Simulation summary

At the HSE06+D3 level, C18H22Al2O4Se2 in P-1, triclinic shows a largest Se–ligand distance in the first coordination shell of 1.911 Å.
At the r2SCAN meta-GGA level, Al3SiCP2N in Pm, monoclinic shows a calculated energy band gap of 0.80 eV.
At the rev-vdW-DF2 level, CO in Pnma, orthorhombic shows a mean atomic volume of 20.9 Å3/atom.
At the r2SCAN meta-GGA level, orthorhombic Ti3Sn (-4.5% biaxial strain in the (001) plane) shows a density of states within about 0.2 eV of the Fermi energy of 0.827 states/eV per atom, a strain-induced change in total energy of 64.33 meV atom⁻¹ and an average in-plane normal stress (+ tensile, − compressive) of -14.04 GPa.
According to MACE-MPA-0 (machine-learned potential), Y3NiAg2 in P4/mmm, tetragonal has a lowest optical-branch frequency at the BZ center (negative for an imaginary mode) of 53.06 cm⁻¹.
At the PBEsol+D3(BJ) level, AgAuS2 in C2/m shows a spectral reflectance at 589 nm of 55.21 %, a refractive index n (λ = 589 nm) of 2.276, an optical constant k at λ = 589 nm of 3.097, a refractive index n (λ = 193 nm) of 1.481 and an optical constant k at λ = 193 nm of 2.079.
At the TASK level, SrZnSi in Pnma shows a density of states within about 0.4 eV of the Fermi energy of 0.087 states/eV per atom.
At the DFT (PBEsol) level, NiFe8Pt in Cmmm, orthorhombic shows an enthalpy of formation of 0.00 eV per atom.